Crystal & Symmetry & System & Method & Result \\
\hline
(1 1 0)-oriented CsLiPbSe$_{2}$ surface & C2/m & 8.6 Å film & HSE06 & computed bandgap 2.68 eV \\
(1 0 0)-oriented ordered Cd$_{0.8}$Hg$_{0.2}$S$_{0.8}$Te$_{0.2}$ surface & Imm2 & 6.4 Å film & r2SCAN & surface energy σ 0.39 J m-2 \\